Simulation summary

RPBE on rescaled rev-vdW-DF2 geometries gives S in place of one Co atom 0.1 Å below the Co/Si-terminated CoSi(100) surface (S relaxes off the site) (remark: the same calculation in rev-vdW-DF2 missed its lab check on pure metals; the clean slab may be magnetic; metastable, as the impurity lies lower away from the site) a S-for-Co replacement energy (reservoirs: gaseous H2S minus H2, ferromagnetic bulk Co) of 0.29 eV.
rev-vdW-DF2 gives Si substituting for one Ir atom at a depth of 2.2 Å in Ir(111) (remark: this method missed its lab check on pure metals) an E_sub (Si replacing Ir, solid Si and Ir as references) of -0.62 eV and a segregation energy E_seg with respect to the same type of site at a depth of 4.4 Å (negative if this site is favoured) of -0.44 eV.
DD-RSH-CAM gives the Ti(In) defect in wurtzite InN (P63mc, #186) a dNN(Ti–N) at q = +1 of 1.94 Å and an off-center displacement of Ti (charge state +1) of 0.01 Å.
scalar-relativistic PBE0 predicts that a single gas-phase pair of neutral C and Sb atoms (collision: head-on, energy: CM frame, electronic state: lowest found) (remark: not checked against measurements) has an internuclear separation at closest approach for E = 1 eV of 1.491 Å, an internuclear separation at closest approach for E = 3 eV of 1.436 Å, an internuclear separation at closest approach for E = 10 eV of 1.310 Å, an internuclear separation at closest approach for E = 30 eV of 1.127 Å, an internuclear separation at closest approach for E = 100 eV of 0.867 Å and an internuclear separation at closest approach for E = 300 eV of 0.642 Å.